When RaCl4 (C2/m) is calculated with r²SCAN+rVV10, the energy above the convex hull is 30 meV/atom, the cohesive energy of the solid is 3.22 eV per atom, the mass per unit volume is 4.41 g/cc and the formation energy per atom including spin-orbit coupling is -1.833 eV per atom.